Simulation summary

Q: What does r²SCAN give for PdZrGe (space group Pnma)?
A: The mean phonon frequency (Zr) is 164 cm-1, the mean phonon frequency (Pd) is 137 cm-1 and the mean phonon frequency (Ge) is 194 cm-1.

Task: estimate the r²SCAN result for Sc4N2Se3 (space group C2/m).
Answer: vibrational free energy (50 K) 48 meV/atom, vibrational free energy (100 K) 46 meV/atom, vibrational free energy (200 K) 33 meV/atom, vibrational free energy (298 K) 10 meV/atom, vibrational free energy (600 K) -99 meV/atom and vibrational free energy (1000 K) -300 meV/atom

Task: estimate the r²SCAN result for GaIn5S8 (space group I-4).
Answer: mean on site force constant (In) 98 N/m, mean on site force constant (Ga) 148 N/m and mean on site force constant (S) 92 N/m

Q: What does r²SCAN give for calcium tin oxide (space group P21/c)?
A: The highest polar longitudinal frequency is 701 cm-1.

Q: What does r2SCAN+U and HSE06 give for CrDyTeO6 (space group P-31c)?
A: The electronic permittivity is 3.81, the ionic permittivity is 8.19, the refractive index is 1.95, the birefringence is 0.152, the reflectance below the gap is 0.104 and the electronic polarisability is 12.7 Å³ per formula unit.

Task: estimate the r²SCAN result for Sc2Ba3O5S (space group P4/mmm) (at T = 300 K).
Answer: cubic forces at classical thermal displacements percent of harmonic 14, four phonon percent of heat carrying phonons scattering 9 and tunnelling percent of conductivity 7

Q: What does r²SCAN give for Y4CaSi3O13 (space group P63)?
A: The static permittivity is 16.2.

Q: What does r²SCAN give for Zr4RhZn (space group P4/mmm)?
A: The mean phonon frequency (Zr) is 155 cm-1, the mean phonon frequency (Rh) is 91 cm-1 and the mean phonon frequency (Zn) is 130 cm-1.